Computed values

Task: estimate the HSE06 result for a film with its surfaces parallel to the (100) planes of BaZn₂Sb₂ (approximately 13 Å thick, indexed in the unit cell of the ordered structure).
Answer: computed energy gap 0.0 eV

Task: estimate the r²SCAN+D3(BJ) result for a neutral S interstitial in Hf3ZrS7Te [Pm] (24-atom cell).
Answer: maximum host-atom displacement 1.075 Å

Task: estimate the PBEsol result for CsRbH₂Cl₄ (100) [I422, no. 97] (7.2 Å slab).
Answer: EA 1.7 eV

Task: estimate the r2SCAN result for Co₂ZnAl₃ (110) [P4/mmm, no. 123] (6.1 Å slab).
Answer: workfunction 4.6 eV